DFT results

AlIn₃N₄ (aluminum indium nitride) in #221; PET-OMat-S (machine-learned potential) (remark: doubtful: the cell and its end members may not have kept one structure); energy of mixing ΔE_mix (reference states: AlN and InN, both in space group Fm-3m): 190.6 meV/atom